In experiments on GaO4P (trigonal, P3121), the density is 3.567 g/cm³. We ran DFT-PBE on GaO₄P [C2, No. 5] and found that its density is 3.52 g/cm³, its energy above competing phases is 122 meV/atom and its cohesive energy is 5.08 eV/atom.
When B₁₆Ca₃O₂₈Sr [Pm, No. 6] is calculated with DFT (r2SCAN), the density is 3.52 g/cm³, the energy above competing phases is 6 meV/atom and the cohesive energy is 6.69 eV/atom.
We ran r2SCAN+rVV10 on Cl₆NaRb₂Ru [P-3m1, No. 164] and found that its density is 3.15 g/cm³, its energy above competing phases is 19 meV/atom and its cohesive energy is 3.45 eV/atom.
When LaNaO₆Si₂ [C2/c, No. 15] is calculated with DFT (r2SCAN), the density is 4.09 g/cm³ and the cohesive energy is 6.23 eV/atom.
In the lab, Br2Pd (P21/c) shows a cohesive energy of 2.47 eV per atom (heats of formation). In the lab, Br2Pd (amorphous) shows a density of 5.173 g/cm³ (288 K). We ran r2SCAN+rVV10 on Br₂Pd [C2/m, No. 12] and found that its density is 5.50 g/cm³ and its cohesive energy is 2.84 eV/atom.
When KRh2ZnP [P4/nmm] is calculated with DFT (r2SCAN), the density is 5.09 g/cm³, the energy above competing phases is -17 meV/atom, the cohesive energy is 3.95 eV/atom and the states at Fermi level is 0.22 per eV per atom.
When CrF₆Mg₂ [Pmn2₁, No. 31] is calculated with r2SCAN+rVV10, the density is 3.42 g/cm³, the energy above competing phases is 53 meV/atom and the cohesive energy is 4.87 eV/atom.
When AsFeNi [P-62m, No. 189] is calculated with DFT (r2SCAN), the density is 8.14 g/cm³ and the states at Fermi level is 0.38 per eV per atom.
When Cs₂FeO₃ [Cmcm, No. 63] is calculated with r2SCAN+U, the density is 4.56 g/cm³ and the energy above competing phases is 53 meV/atom.
We ran DFT (r2SCAN) on Rb2AgRuBr6 [P-3m1] and found that its density is 4.35 g/cm³, its energy above competing phases is 19 meV/atom and its cohesive energy is 2.93 eV/atom.
When (C₄H₆O₄)(HCl)₂ [P-1, No. 2] is calculated with r2SCAN+D4, the density is 1.57 g/cm³ and the energy above competing phases is 120 meV/atom.
We ran r2SCAN+rVV10 on Ga4B9N9Se4 [P3m1] and found that its density is 3.74 g/cm³ and its energy above competing phases is 5 meV/atom.
When Cl₇FeTe [R3m, No. 160] is calculated with DFT-PBE, the density is 2.07 g/cm³, the energy above competing phases is -27 meV/atom and the cohesive energy is 2.66 eV/atom.
When Co₂GeSi₂ [P-3m1, No. 164] is calculated with DFT (r2SCAN), the density is 6.69 g/cm³, the cohesive energy is 4.71 eV/atom and the states at Fermi level is 0.346 per eV per atom.
We ran DFT (r2SCAN) on B₄Ir₄Sr [P4₂/n, No. 86] and found that its density is 12.75 g/cm³, its energy above competing phases is -10 meV/atom, its cohesive energy is 6.65 eV/atom and its states at Fermi level is 0.51 per eV per atom.
When MnNNi₃ [Pm-3m, No. 221] is calculated with DFT (r2SCAN), the density is 7.66 g/cm³, the energy above competing phases is 96 meV/atom, the cohesive energy is 4.54 eV/atom and the states at Fermi level is 0.73 per eV per atom.
We ran DFT (r2SCAN) on Nd2InGe2 [P4/mbm] and found that its density is 7.36 g/cm³, its energy above competing phases is -26 meV/atom and its states at Fermi level is 0.41 per eV per atom.
We ran r2SCAN+U on LiMnF5 [I-4] and found that its density is 3.21 g/cm³ and its energy above competing phases is 24 meV/atom.
When F₄GaTl [I4/mcm, No. 140] is calculated with DFT-PBE, the density is 6.15 g/cm³, the energy above competing phases is 6 meV/atom and the cohesive energy is 3.91 eV/atom.
When CsH₄ [P6₃/m, No. 176] is calculated with DFT (r2SCAN), the density is 1.55 g/cm³, the energy above competing phases is 28 meV/atom and the cohesive energy is 2.08 eV/atom.
When CsSe₃Te [P2₁/c, No. 14] is calculated with r2SCAN+rVV10, the density is 4.92 g/cm³, the energy above competing phases is -19 meV/atom and the cohesive energy is 2.85 eV/atom.
We ran DFT (r2SCAN) on Ge₆Ir₇Lu₄ [Im-3m, No. 229] and found that its density is 14.55 g/cm³, its energy above competing phases is -132 meV/atom, its cohesive energy is 6.26 eV/atom and its states at Fermi level is 0.29 per eV per atom.
We ran DFT (r2SCAN) on BaO₄Rh₂ [C2/m, No. 12] (nonmagnetic calculation) and found that its density is 6.66 g/cm³ and its cohesive energy is 5.01 eV/atom.
As measured, MnO3Ti (R3c) has a density of 4.68 g/cm³ (LiNbO3 structure (MnO3Ti-II)). We ran r2SCAN+U+rVV10 on LiNbO3-type MnO₃Ti and found that its density is 4.69 g/cm³ and its energy above competing phases is 35 meV/atom.
We ran DFT-PBE on InPd₂Y₂ [P4/mbm, No. 127] and found that its density is 7.50 g/cm³, its energy above competing phases is -11 meV/atom, its cohesive energy is 4.49 eV/atom and its states at Fermi level is 0.58 per eV per atom.
When TmScO3 [R32] is calculated with DFT (r2SCAN), the density is 6.86 g/cm³ and the energy above competing phases is 60 meV/atom.
We ran r2SCAN+rVV10 on Cl₅Cs₂In [Pnma, No. 62] and found that its density is 3.72 g/cm³, its energy above competing phases is 3 meV/atom and its cohesive energy is 3.34 eV/atom.
When V2WO6 (P42/mnm) is measured, the density is 6560 kg/m³, or 6.56 g/cm³. We ran DFT (r2SCAN) on V2WO6 [P42/mnm] and found that its density is 6.69 g/cm³, its energy above competing phases is -24 meV/atom and its cohesive energy is 6.36 eV/atom.
When GeNiY [Imm2, No. 44] (nonmagnetic calculation) is calculated with DFT (r2SCAN), the density is 6.72 g/cm³, the cohesive energy is 5.01 eV/atom and the states at Fermi level is 0.746 per eV per atom.
We ran DFT-PBE on La₂NiO₆Pt [P2₁/c, No. 14] and found that its density is 8.18 g/cm³, its energy above competing phases is 13 meV/atom and its cohesive energy is 5.81 eV/atom.
We ran r2SCAN+U on Cs₃NiO₄ [P-1, No. 2] and found that its density is 4.80 g/cm³ and its energy above competing phases is 34 meV/atom.
When BNTe3 [P321] is calculated with DFT (r2SCAN), the density is 5.21 g/cm³, the energy above competing phases is 63 meV/atom and the cohesive energy is 4.05 eV/atom.